First-principles data

We ran r2SCAN + spin-orbit coupling on orthorhombic LaCoAl4 (Pmma) (relaxed using the r2SCAN functional, b the shortest axis and a the longest) and found that its Fermi velocity averaged over the Fermi surface is 3.75 ×10⁵ m/s.